Within r2SCAN, La2Te3O12 (space group #164) is found to have a volume of 17 Å³ per atom.

Within r2SCAN, the beta-zirconium diantimonide (101) surface is found to have a surface energy of 0.8 J/m².